First-principles data

interstitial Si near the interface of SiO2 on Si3N4, 4.9 Å into the amorphous SiO2 from interface 2, bonded to 3 O at charge +4, bonded to 1 O + 2 Si at charge -2
functional: DFT-HSE06
remark: one site in one model; shallow levels aren't counted; includes a wider rearrangement of the stack; probably a metastable form; the defect moves or rebonds away from this site; its depth differs with its charge
lowest-formation-energy charge state with the Fermi level at the valence band edge of amorphous Si₃N₄: 3 e